Simulation summary

formula  space group  functional  result  observed
MnAl2Ga  P42/mnm  MACE-MPA-0 (machine-learned potential)  elastic constant C44 73.70 GPa; highest zone-centre vibration of the computed cell 334.7 cm⁻¹; energy of mixing from MnGa3 and MnAl3 in the P42/mnm structure -1.211 meV/atom; Poisson's ratio (Hill average) 0.266; longitudinal speed of sound in a polycrystal 6.023 km/s; transverse speed of sound in a polycrystal 3.399 km/s  -
PdAu3Sn6  P3m1  PET-OMat-S (machine-learned potential)  elastic constant C44 13.56 GPa; Poisson's ratio (Hill average) 0.420; longitudinal speed of sound in a polycrystal 2.920 km/s; transverse speed of sound in a polycrystal 1.084 km/s; elastic Debye temperature 126.5 K  -
NbAuAl  P63/mmc  MACE-MPA-0 (machine-learned potential)  elastic constant C44 64.07 GPa; Poisson's ratio (Hill average) 0.339; longitudinal speed of sound in a polycrystal 4.592 km/s; transverse speed of sound in a polycrystal 2.265 km/s; elastic Debye temperature 295.6 K  -
ZrWCoSi2  I-4m2  SevenNet-0 (machine-learned potential)  elastic constant C44 58.23 GPa; Poisson's ratio (Hill average) 0.428; longitudinal speed of sound in a polycrystal 5.217 km/s; transverse speed of sound in a polycrystal 1.846 km/s; elastic Debye temperature 252.5 K  -
Sb4Te3SeBr4  P3m1  MACE-MPA-0+D3(BJ) (machine-learned potential)  elastic constant C44 9.12 GPa; highest zone-centre vibration of the computed cell 188.5 cm⁻¹; energy of mixing from SbTeBr and SbSeBr in the P3m1 structure 3.740 meV/atom; Poisson's ratio (Hill average) 0.294  -
BaHfAu2Ga2  P-6m2  PET-OMAD-S (machine-learned potential)  elastic constant C44 24.98 GPa; Poisson's ratio (Hill average) 0.293; longitudinal speed of sound in a polycrystal 3.446 km/s; transverse speed of sound in a polycrystal 1.864 km/s; elastic Debye temperature 220.1 K  -
RbAuS2  P4/mbm  PET-OMat-S (machine-learned potential)  elastic constant C44 6.31 GPa; Poisson's ratio (Hill average) 0.307; longitudinal speed of sound in a polycrystal 2.708 km/s; transverse speed of sound in a polycrystal 1.429 km/s; elastic Debye temperature 156.7 K  -
IrCo5Ni  I4mm  MACE-MPA-0 (machine-learned potential)  elastic constant C44 140.3 GPa; Poisson's ratio (Hill average) 0.286; longitudinal speed of sound in a polycrystal 5.675 km/s; transverse speed of sound in a polycrystal 3.109 km/s; elastic Debye temperature 456.0 K  -
InGaSeTe  P63mc  PET-MAD-S 1.6+D3(BJ) (machine-learned potential)  elastic constant C44 9.10 GPa; Poisson's ratio (Hill average) 0.254  -
Ba2AuO2Cl  R-3m  SevenNet-0 (machine-learned potential)  elastic constant C44 6.50 GPa; Poisson's ratio (Hill average) 0.376; longitudinal speed of sound in a polycrystal 3.302 km/s; transverse speed of sound in a polycrystal 1.472 km/s; elastic Debye temperature 165.1 K  -
wurtzite cadmium(II) telluride  -  DFT (r2SCAN)  elastic constant C44 11.34 GPa; Poisson's ratio (Hill average) 0.349; longitudinal speed of sound in a polycrystal 3.221 km/s; transverse speed of sound in a polycrystal 1.553 km/s; elastic Debye temperature 158.4 K  CdTe (F-43m): Debye temperature 160 K (calorimetric, limit T to 0 K); CdTe (zincblende, F-43m): Poisson's ratio 0.41, longitudinal speed of sound 3.4 km/s (300 K), transverse speed of sound 1.7 km/s (300 K)
CoPdNi2  P4/mmm  EAM (force field)  elastic constant C44 83.54 GPa; Poisson's ratio (Hill average) 0.341; longitudinal speed of sound in a polycrystal 4.879 km/s; transverse speed of sound in a polycrystal 2.397 km/s; elastic Debye temperature 349.0 K  -
Sc3PdNi2  P4/mmm  PET-OMat-S (machine-learned potential)  elastic constant C44 45.40 GPa; Poisson's ratio (Hill average) 0.344; longitudinal speed of sound in a polycrystal 5.075 km/s; transverse speed of sound in a polycrystal 2.472 km/s; elastic Debye temperature 323.9 K  -
FrSnBr3  Pm-3m  DFT (PBEsol)  elastic constant C44 5.16 GPa; Poisson's ratio (Hill average) 0.312  -
In5AlP6  R3  PET-OMAD-S (machine-learned potential)  elastic constant C44 26.79 GPa; highest zone-centre vibration of the computed cell 393.7 cm⁻¹; Poisson's ratio (Hill average) 0.300; Vickers hardness (empirical estimate) 4.682 GPa; longitudinal speed of sound in a polycrystal 4.938 km/s; transverse speed of sound in a polycrystal 2.641 km/s  -
ordered Ta0.5Nb0.5N  P-3m1  SevenNet-l3i5 (machine-learned potential)  elastic constant C44 162.6 GPa; Poisson's ratio (Hill average) 0.273  -
Y2ScAu2  P4/mbm  PET-OMAD-S (machine-learned potential)  elastic constant C44 31.85 GPa; Poisson's ratio (Hill average) 0.413  -
Ca3PClI2  P4/mmm  hybrid DFT (HSE06)  elastic constant C44 15.81 GPa; Poisson's ratio (Hill average) 0.234; longitudinal speed of sound in a polycrystal 4.455 km/s; transverse speed of sound in a polycrystal 2.626 km/s; elastic Debye temperature 274.1 K  -
Ba3As2Sb  P-62m  DFT (r2SCAN)  elastic constant C44 18.09 GPa; Poisson's ratio (Hill average) 0.297; longitudinal speed of sound in a polycrystal 3.355 km/s; transverse speed of sound in a polycrystal 1.804 km/s; elastic Debye temperature 177.0 K  -
HgZn2Se2Te  P3m1  Stillinger-Weber (force field)  elastic constant C44 18.48 GPa; Poisson's ratio (Hill average) 0.332; longitudinal speed of sound in a polycrystal 3.773 km/s; transverse speed of sound in a polycrystal 1.893 km/s; elastic Debye temperature 212.7 K  -
ScZrRuGa  P4mm  PET-OMAD-S (machine-learned potential)  elastic constant C44 64.27 GPa; Poisson's ratio (Hill average) 0.305; longitudinal speed of sound in a polycrystal 5.114 km/s; transverse speed of sound in a polycrystal 2.710 km/s; elastic Debye temperature 348.4 K  -
InAlPSb  P3m1  DFT (PBEsol)  elastic constant C44 22.36 GPa; Poisson's ratio (Hill average) 0.291; Vickers hardness (empirical estimate) 4.297 GPa; longitudinal speed of sound in a polycrystal 4.638 km/s; transverse speed of sound in a polycrystal 2.517 km/s; elastic Debye temperature 277.9 K  -
Ca2LaAu2  P4/mbm  DFT (PBEsol)  elastic constant C44 24.81 GPa; Poisson's ratio (Hill average) 0.324; longitudinal speed of sound in a polycrystal 3.207 km/s; transverse speed of sound in a polycrystal 1.637 km/s; elastic Debye temperature 182.3 K  -
LiLuS2  R-3m  DFT (PBEsol)  elastic constant C44 26.76 GPa; Poisson's ratio (Hill average) 0.229; longitudinal speed of sound in a polycrystal 4.347 km/s; transverse speed of sound in a polycrystal 2.578 km/s; elastic Debye temperature 320.2 K  -
NaMg2AlSe4  I-42m  WC  elastic constant C44 21.06 GPa; highest zone-centre vibration of the computed cell 364.1 cm⁻¹; Poisson's ratio (Hill average) 0.362; longitudinal speed of sound in a polycrystal 4.015 km/s; transverse speed of sound in a polycrystal 1.868 km/s; elastic Debye temperature 209.7 K  -
CmCl3  P63/m  DFT (r2SCAN)  elastic constant C44 32.91 GPa; largest spin moment on one atom 6.535 μB; Poisson's ratio (Hill average) 0.282; longitudinal speed of sound in a polycrystal 3.425 km/s; transverse speed of sound in a polycrystal 1.888 km/s; elastic Debye temperature 214.3 K  -
CaAg2S2  P-3m1  SevenNet-0 (machine-learned potential)  elastic constant C44 23.55 GPa; Poisson's ratio (Hill average) 0.351; longitudinal speed of sound in a polycrystal 4.053 km/s; transverse speed of sound in a polycrystal 1.944 km/s; elastic Debye temperature 235.1 K  -
Al2S3  I41md  DFT (PBEsol)  elastic constant C44 20.84 GPa; Poisson's ratio (Hill average) 0.246; longitudinal speed of sound in a polycrystal 5.157 km/s; transverse speed of sound in a polycrystal 2.994 km/s; elastic Debye temperature 345.0 K  -
BaCoNiP2  I-4m2  MACE-MPA-0 (machine-learned potential)  elastic constant C44 45.32 GPa; Poisson's ratio (Hill average) 0.287; longitudinal speed of sound in a polycrystal 4.971 km/s; transverse speed of sound in a polycrystal 2.718 km/s; elastic Debye temperature 341.6 K  -
Sc8Si4Te3Se  R-3m  DFT (PBEsol)  elastic constant C44 61.05 GPa; highest zone-centre vibration of the computed cell 336.6 cm⁻¹; energy of mixing from Sc2SiTe and Sc2SiSe in the R-3m structure 12.53 meV/atom; Poisson's ratio (Hill average) 0.270; longitudinal speed of sound in a polycrystal 5.399 km/s; transverse speed of sound in a polycrystal 3.033 km/s  -
YCo2Zn  R3m  SevenNet-l3i5 (machine-learned potential)  elastic constant C44 26.58 GPa; Poisson's ratio (Hill average) 0.364; longitudinal speed of sound in a polycrystal 4.749 km/s; transverse speed of sound in a polycrystal 2.197 km/s; elastic Debye temperature 287.2 K  -
Ti4AgZn  P4/mmm  PET-OMat-S (machine-learned potential)  elastic constant C44 79.66 GPa; Poisson's ratio (Hill average) 0.297; longitudinal speed of sound in a polycrystal 5.318 km/s; transverse speed of sound in a polycrystal 2.857 km/s; elastic Debye temperature 370.6 K  -